Simulation summary

Calculations on randomly distributed Cu_Al substitutional defects in IrAl (No. 221) (11.8 defects per 100 lattice sites, i.e. 24% of the Al sublattice) with GGA-PBEsol yield a density of 14.3 g/cm^3 and a (V − V_perfect)/V_perfect at equal number of lattice sites (uncertainty ≥ 0.5 pp) of -1.2 %. With r2SCAN-D4//ωB97X-D3(BJ), we obtain for the gas-phase dissociative ionization e⁻ + SnCp2 → SnCp⁺ + Cp + 2 e⁻ (remark: not checked against measurements) a thermodynamic energy threshold E_thr at 0 K of 7.82 eV.